Compound & System & Functional & Remark & Ga 2p BE shift vs. mean Ga BE of the defect-free film [eV] \\
\hline
a-GaZnO (Ga:Zn = 5:1) & Ga atom (neighbours O at 1.83, 1.83, 1.84 and 1.85 Å; nearest metal Ga at 3.03 Å; 2.19 Å from the defect) at an O vacancy (charge +2; the missing O was bonded to 3 Ga; nearest metals Ga at 2.0 Å, Ga at 2.2 Å, Ga at 2.2 Å, Ga at 3.1 Å and Ga at 3.6 Å) & r²SCAN ΔSCF & not checked against measurements; a learned potential made the glass; without the cell's charged background, about 0.2 eV higher per unit of positive charge & 0.56 \\